HSE06 run on cubic MgHg3Se4 (space group P-43m) finished: cell volume per atom = 29 Å^3/atom
r2SCAN run on Fe9CoAl4 (space group R-3m) finished: crystal density = 6.56 g/cm3, formation energy ΔEcp relative to the most competing phases = 54 meV per atom, cohesive energy = 4.55 eV atom⁻¹, DOS(EF) = 0.67 per eV per atom
HSE06 run on monoclinic Ag2PdPt3S8 (space group P2/m), wavelength: 589 finished: 589 nm refractive index calculated with the HSE06 hybrid functional = 3.84, birefringence at 589 nm from the HSE06 band structure = 0.384
r2SCAN+rVV10 run on triclinic RuSb16Si16Te47 (space group P1) finished: compression modulus = 27 GPa